## T-phase (P42/nmc) ZrO<sub>2</sub> (001) film with 6 layers of metal ions and vacuum on both sides, surface cell repeated 1 by 2, nothing adsorbed, indexed using cell edges of 3.6, 3.6 and 5.2 Å
LDA on r2SCAN+rVV10 geometries results
remark: not checked against measurements
E<sub>surf</sub> (mean of both faces): 1.7 J m-2
ΔE<sub>tot</sub> w.r.t. the bulk P21/c phase: 502.8 meV per cation
bulk energy of the parent phase with respect to monoclinic P21/c bulk: 54.7 meV per cation
abs(E<sub>vac</sub>(top face) − E<sub>vac</sub>(bottom face)): 0.00 eV

## TaSi2 in P6422, (10-11) surface, outer planes as cut: Si/Si/Si/TaSi at depths of 0.0/0.1/0.7/1.2 Å
optB88-vdW//rev-vdW-DF2 results
remark: not checked against measurements
E<sub>surf</sub> (at mid-range chemical potentials): 2.0 J m-2

## freestanding HfO<sub>2</sub> membrane with (100) faces and 8 cation layers, derived from the cubic Fm-3m polymorph, symmetry-restricted, without adsorbates
r2SCAN+rVV10 results
remark: not checked against measurements; keeps its phase only while its symmetry is held
E<sub>surf</sub> (mean of both faces): 3.0 J m-2
ΔE<sub>tot</sub> w.r.t. the bulk P21/c phase: 793.1 meV per cation
E<sub>rel</sub> with respect to the lowest minimum located for this film: 312 meV per cation
abs(E<sub>vac</sub>(top face) − E<sub>vac</sub>(bottom face)): 0.00 eV

## free-standing Hf<sub>0.5</sub>Zr<sub>0.5</sub>O<sub>2</sub> slab (parent phase: monoclinic P21/c, orientation: (-101), cation layers: 8), 35 Å² in-plane cell with alternate Hf and Zr layers, 1 O replaced by 1 × 2 Cl at each of the two surfaces
r2SCAN+rVV10 results
remark: not checked against measurements
E<sub>surf</sub> (mean of both faces, relative to the crystal and free HCl and H2O at 0 K): 0.7 J m-2
E − E<sub>ref</sub> (ref.: bulk monoclinic P21/c with isolated HCl and H<sub>2</sub>O at 0 K): 190.5 meV per cation
reaction energy ΔE<sub>r</sub> of the pristine film with HCl, releasing H<sub>2</sub>O, per O replaced by 2 Cl (negative if favourable): -2.251 eV
abs(E<sub>vac</sub>(top face) − E<sub>vac</sub>(bottom face)): 0.00 eV
Δ(E<sub>vac</sub> − E<sub>VBM</sub>) relative to the bare film (bulk VBM, mean of the two faces): 2.29 eV

## I41/amd TiO<sub>2</sub> (anatase) as a freestanding (001) slab 6 cation layers thick, 2×2 in-plane cell, uptake of 6 HF per face per 57 Å²
PBEsol on r2SCAN+rVV10 geometries results
remark: not checked against measurements
E<sub>surf</sub> (mean of both faces, relative to the crystal and free HF at 0 K): -1.2 J m-2
E<sub>ads</sub> per HF on the clean slab (negative if exothermic): -1.365 eV

## a free-standing (0001) film of 8 cation layers cut from α (corundum, R-3c) Al2O3, indexed on a 4.8 × 4.8 × 13.0 Å cell, in-plane lattice relaxed, with areas as cut, bare
one-shot HSE06 on r2SCAN+rVV10 orbitals and geometries results
remark: not checked against measurements
E<sub>surf</sub> (mean of both faces): 1.7 J m-2
energy relative to the bulk α (corundum, R-3c) phase: 259.2 meV per cation

## unsupported w-ZnO(10-10) film (P6_3mc, 6 cation layers), 2×1 in-plane cell, uptake of 1 NH<sub>3</sub> per face per 34 Å²
r2SCAN+rVV10 results
remark: not checked against measurements
E<sub>surf</sub> (mean of both faces, relative to the crystal and free NH3 at 0 K): 0.6 J m-2
E − E(bulk P63mc wurtzite + free NH<sub>3</sub>) at 0 K: 109.8 meV per cation
E<sub>ads</sub> per NH<sub>3</sub> on the clean slab (negative if exothermic): -1.393 eV

## CuAl<sub>2</sub> (copper dialuminide) in I4/mcm, (310) face, outer planes as cut: Cu2/Al/Al/Al at depths of 0.0/0.3/0.4/1.6 Å, axes: 6.0 × 6.0 × 4.9 Å
optB88-vdW//rev-vdW-DF2 results
remark: not checked against measurements
E<sub>surf</sub> (at mid-range chemical potentials): 1.5 J m-2

## WSi<sub>2</sub> (tungsten disilicide), (3 2 -1) face, C11b structure, unreconstructed, vicinal to (110), third lowest-energy edge termination in PBEsol at midway chemical potentials, whose least coordinated atom is W with 5 neighbours, with 1 fewer Si atom per period than the crystal and its terraces would have
RPBE on rescaled PBEsol geometries results
remark: not checked against measurements
E<sub>surf</sub> (chemical potentials midway between the pure elements' limits): 2.6 J m-2

## unsupported w-GaN(11-20) film (P6_3mc, 10 cation layers), biaxial strain ε = -2%, bare surfaces
PBEsol on r2SCAN+rVV10 geometries results
remark: not checked against measurements
E<sub>surf</sub> (mean of both faces, relative to the equally strained crystal): 2.0 J m-2
energy relative to the bulk wurtzite (P63mc) phase without strain: 356.4 meV per cation
energy of the equally strained crystal that it was cut from relative to the bulk wurtzite (P63mc) phase without strain: 20.5 meV per cation
abs(E<sub>vac</sub>(top face) − E<sub>vac</sub>(bottom face)): 0.00 eV

## free-standing (110) film of 8 cation layers cut from zinc blende (F-43m) AlN, bare slab, Miller indices for a 4.4 × 4.4 × 4.4 Å cell
r2SCAN on r2SCAN+rVV10 geometries results
remark: not checked against measurements
E<sub>surf</sub> (mean of both faces): 2.5 J m-2
relative energy (bulk P63mc wurtzite taken as zero): 583.2 meV per cation
energy of the crystal that it was cut from relative to the bulk wurtzite (P63mc) phase: 48.1 meV per cation
abs(E<sub>vac</sub>(top face) − E<sub>vac</sub>(bottom face)): 0.00 eV

## CoSi<sub>2</sub> (cobalt disilicide), (331) face, fluorite structure, unreconstructed, stoichiometric, vicinal to (111), terraces terminated by a complete Si-Co-Si trilayer, most stable edge termination in PBEsol at mid-range chemical potentials, lowest-coordinated atom 6-fold Co
PBEsol results
remark: not checked against measurements
E<sub>surf</sub>: 2.0 J m-2

## Ir (iridium) in Fm-3m, (301) face, stepped surface with (100) terraces, unreconstructed
PBEsol results
remark: not checked against measurements
E<sub>surf</sub>: 3.5 J m-2

## TiSi<sub>2</sub> (titanium disilicide) in Fddd, (011) face, outer planes as cut: Si2/Ti2/Si2/Si2 at depths of 0.0/1.0/1.9/3.0 Å, axes: 4.8 × 8.3 × 8.5 Å
optB88-vdW//rev-vdW-DF2 results
remark: not checked against measurements; in this method the crystal is unstable against its neighbouring phases
E<sub>surf</sub>: 1.9 J m-2

## NiSi (nickel monosilicide) in Pnma, (201) face, outer planes as cut: Ni/Si/Si/Ni at depths of 0.0/0.4/0.6/1.0 Å, axes: 5.2 × 3.4 × 5.6 Å
RPBE//rev-vdW-DF2 results
remark: not checked against measurements
E<sub>surf</sub>: 1.8 J m-2

## Ni<sub>2</sub>Si (dinickel silicide) in Pnma, (101) face, outer planes as cut: Si/Ni/Ni/Ni at depths of 0.0/0.2/0.3/0.7 Å, axes: 5.0 × 3.7 × 7.0 Å
optB88-vdW//rev-vdW-DF2 results
remark: not checked against measurements
E<sub>surf</sub> (at mid-range chemical potentials): 1.9 J m-2

## CoSi (cobalt monosilicide) in P2<sub>1</sub>3, (201) face, outer planes as cut: Si/Si/Co/Co at depths of 0.0/0.3/0.4/0.6 Å
rev-vdW-DF2 results
remark: not checked against measurements
E<sub>surf</sub>: 2.8 J m-2

## free-standing (-201) nanosheet of β-Ga<sub>2</sub>O<sub>3</sub> (C2/m) containing 6 layers of cations, 2×1 slab supercell, top and bottom each binding 4 H<sub>2</sub>O per 45 Å² cell, (hkl) in the 12.2 × 3.0 × 5.8 Å setting
LDA on r2SCAN+rVV10 geometries results
remark: the same calculation in r2SCAN+rVV10 missed its lab check
E<sub>surf</sub> (mean of both faces, relative to the crystal and free H2O at 0 K): -1.0 J m-2
E<sub>ads</sub> per H<sub>2</sub>O on the clean slab (negative if exothermic): -1.485 eV

## PtAl2 in Fm-3m, (221) surface, outer planes as cut: Pt/Al2/Pt/Al2 at depths of 0.0/0.5/1.0/1.5 Å
optB88-vdW//rev-vdW-DF2 results
remark: not checked against measurements
E<sub>surf</sub> (at mid-range chemical potentials): 1.6 J m-2

## Rh (metallic rhodium) in Fm-3m, (111) face
RPBE//rev-vdW-DF2 results
remark: not checked against measurements
E<sub>surf</sub>: 1.8 J m-2

## Pb (metallic lead) in Fm-3m, (223) face, stepped surface with (111) terraces, unreconstructed
RPBE on rescaled PBEsol geometries results
remark: not checked against measurements
E<sub>surf</sub>: 0.2 J m-2
measured: Pb (Fm-3m): mean surface energy 0.61 J/m²